Simulation summary

| Crystal | Space group | Functional | Inversion energy by r2SCAN (negative if inverted) [eV] |
|---|---|---|---|
| AgGaGe2As4 | #82 | r²SCAN with spin-orbit coupling | -0.23 |
| Ca2SnGe5Se8 | #65 | r²SCAN with spin-orbit coupling | -0.58 |
| InSbTe | #166 | r²SCAN with spin-orbit coupling | -0.50 |
| RbCdInBi2 | #67 | r²SCAN with spin-orbit coupling | -0.05 |